ωB97M-V/C-PCM//B3LYP-D4 gives aqueous Si–H oxidation of Si(OH)F₂-H with peracetic acid as the oxidant (microsolvated by 3 additional H2O, c(etchant) = 1 mol/L, oxidation in multiple steps) (remark: this method missed its lab check; in ωB97M-V/SMD it lies below a neighboring minimum, so is no barrier from that side) a relative Gibbs energy of TS2 (hydrogen transfer, 25 °C, separated reactants as zero) of 44.2 kJ mol⁻¹.
ωB97M-V/C-PCM//B3LYP-D4 predicts that the aqueous-phase oxidation of Ga(OH)₂(H₂O)-NH₂ (a model cluster for GaN) with H₂O₂ at the Ga-N bond (microsolvated by 3 additional H2O, c(etchant) = 1 mol/L, oxidation in multiple steps) (remark: this method missed its lab check; probably too high, as this functional overestimates saddles with a long O-O bond; includes the metal's uptake of water; the metal may hold too few waters) has a G(TS2) − G(separated reactants) at 25 °C (TS2: N–O formation, Ga–N and O–O cleavage, H transfer) of 155.3 kJ mol⁻¹.
ωB97M-V/SMD//B3LYP-D4 gives H₃O⁺-mediated In–Sb bond hydrolysis in InCl₂(H₂O)–SbH₂ (InSb cluster model) in aqueous solution (hydrolysis reaction, 3 additional explicit waters, etchant concentration 1 mol/L) (remark: this method missed its lab check; no saddle was found, so a constrained structure stands in for it; includes the metal's uptake of water; the metal may hold too few waters) a Gibbs free energy of TS2 (In–Sb bond cleavage) relative to the separated reactants at 25 °C of 54.1 kJ mol⁻¹.
r²SCAN-D4/SMD//B3LYP-D4 predicts that the aqueous cleavage of the Si-O bond of Si(OSiH3)2(CH3)-OSiH3 (a cluster model of a low-k organosilicate) by water (helped by H2PO4⁻) (1 M etchant, 3 more waters treated explicitly, associative channel) (remark: this method missed its lab check; in ωB97M-V/SMD it lies below a neighboring minimum, so is no barrier from that side) has a relative Gibbs energy of TS2 (hydrogen transfer, 25 °C, separated reactants as zero) of 65.8 kJ mol⁻¹.